DFT results

rhombohedral STeV [R-3m, No. 166] by rev-vdW-DF2 => formation energy -0.67 eV/atom
monoclinic AlCdInS2Te2 [C2, No. 5] by r²SCAN => formation energy -0.74 eV/atom
trigonal intermetallic Cu3In2 [P-3m1, No. 164] by BEEF-vdW (remark: doubtful: it includes the strain energy of another functional's geometry) => formation energy 0.07 eV/atom
triclinic F5Mn2NiO2 [P-1, No. 2] by PBE+U => formation energy -2.25 eV/atom
rhombohedral molybdenum chromium germanide Mo3Cr3Ge2 [R32, No. 155] by PET-OMat-S (machine-learned potential) => formation energy -0.07 eV/atom
cubic sodium titanium tantalum oxide NaTiTa2O6 [Fm-3m, No. 225] by MACE-MPA-0 (machine-learned potential) => formation energy -2.44 eV/atom
rhombohedral intermetallic Ti2WCo6Ni3 [R3m, No. 160] by LDA (remark: doubtful: it includes the strain energy of another functional's geometry) => formation energy -0.35 eV/atom
hexagonal intermetallic Pt2Sn3 [P63/mmc, No. 194] by MACE-MPA-0 (machine-learned potential) => formation energy -0.50 eV/atom
tetragonal GePPt5 [P4/mmm, No. 123] by r²SCAN => formation energy -0.30 eV/atom
monoclinic CsHMoO9Sb2 [P21/c, No. 14] by PBEsol => formation energy -1.57 eV/atom
cubic intermetallic HfFe2Al [Pm-3m, No. 221] by TM (remark: doubtful: it includes the strain energy of another functional's geometry) => formation energy -0.30 eV/atom
monoclinic intermetallic Mn2Fe3Co2 [Cm, No. 8] by HSE06 (remark: doubtful: it includes the strain energy of another functional's geometry) => formation energy 0.24 eV/atom
TiBi2AlO6 [R3] by PBEsol => formation energy -2.11 eV/atom
orthorhombic zinc mercury telluride ZnHg3Te4 [Amm2, No. 38] by optB88-vdW (remark: doubtful: it includes the strain energy of another functional's geometry) => formation energy -0.15 eV/atom
orthorhombic AsP5Sc8Te2 [Immm, No. 71] by r2SCAN+SOC (remark: doubtful: it includes the strain energy of another functional's geometry) => formation energy -1.60 eV/atom
tetragonal intermetallic Fe3Zn [I4/mmm, No. 139] by vdW-DF-cx => formation energy 0.01 eV/atom
tetragonal magnesium silver phosphide MgAgP [P4/nmm, No. 129] by LDA => formation energy -0.32 eV/atom
tetragonal AgCuHgSnTe4 [I-4, No. 82] by optB88-vdW (remark: doubtful: it includes the strain energy of another functional's geometry) => formation energy -0.07 eV/atom
rhombohedral Fe6NO [R-3, No. 148] by vdW-DF-cx (remark: doubtful: it includes the strain energy of another functional's geometry) => formation energy -0.25 eV/atom
tetragonal cerium gold phosphide CeAu2P2 [I4/mmm, No. 139] by PBEsol => formation energy -0.56 eV/atom
orthorhombic BeCd3S3Te [Amm2, No. 38] by BEEF-vdW => formation energy -0.63 eV/atom
CoMn7 [Fm-3m] by LDA (remark: not the ground state; doubtful: it includes the strain energy of another functional's geometry) => formation energy -0.01 eV/atom
CdZnO2 [I41/amd] by PBEsol => formation energy -1.19 eV/atom
monoclinic HgMg2Se2Te [Cm, No. 8] by PBEsol => formation energy -0.77 eV/atom